rubidium calcium hydride (Pm-3m) (element: H, temperature: 600, vacancies: 2) was studied in PET-MAD corrected by r2SCAN, by classical dynamics, where its H diffusion activation energy Ea (2% of H sites vacant, MD with a DFT-corrected MLIP) equals 0.43 eV.
Within PET-MAD corrected by r2SCAN, by classical dynamics, Ba2CaH6 (P-62m) (element: H, temperature: 600, vacancies: 2) (remark: the mean slope of a curved Arrhenius plot) is found to have a H diffusion activation energy Ea (2% of H sites vacant, MD with a DFT-corrected MLIP) of 0.44 eV.